First-principles data

Calculations on one He atom in BPSG dielectric containing three boron and two phosphorus atoms per 14 silicon atoms (represented by Si28B6P4O75) with r²SCAN on r²SCAN+rVV10 geometries (remark: not checked against measurements; the glass is a bond-switching model) yield a barrier to permeation (highest point of the easiest path through the glass, relative to the free gas, median over 5 cells) of 0.22 eV and a barrier to diffusion (highest point of the easiest path through the glass, relative to the lowest site, median over 5 cells) of 0.22 eV. Calculations on one CH4 molecule in a-SiCN:H with 21 at.% H (modeled as Si46N32C26H28) with rev-vdW-DF2 on r²SCAN+rVV10 geometries (remark: not checked against measurements; the glass is a bond-switching model; for the intact gas, which may also react with the glass) yield a barrier to permeation (highest point of the easiest path through the glass, relative to the free gas, median over 5 cells) of 3.05 eV. Calculations on one CH4 molecule in amorphous SiOC (9 at.% C, no H, modeled as Si42C10O64) (at one cell's bottleneck, in a ring of 10 Si, 1 C and 9 O atoms, centred 2.34 Å from the nearest atom of the undisturbed glass, closest contact H to O 2.04 Å) with r²SCAN+rVV10 (remark: not checked against measurements; the glass is a bond-switching model) yield a barrier to permeation (highest point of the easiest path through the glass, relative to the free gas) of 1.18 eV, a barrier to diffusion (highest point of the easiest path through the glass, relative to the lowest site) of 1.55 eV and a zero-point correction to the barrier to permeation of 0.14 eV. With PBE0-D3(BJ) on r²SCAN+rVV10 geometries, we obtain for one CO2 molecule in low-density amorphous SiO2 (at one cell's bottleneck, in a ring of 9 Si and 9 O atoms, centred 2.34 Å from the nearest atom of the undisturbed glass, closest contact C to O 2.56 Å) (remark: not checked against measurements; the glass is a bond-switching model) a barrier to permeation (highest point of the easiest path through the glass, relative to the free gas) of 0.46 eV and a barrier to diffusion (highest point of the easiest path through the glass, relative to the lowest site) of 0.83 eV.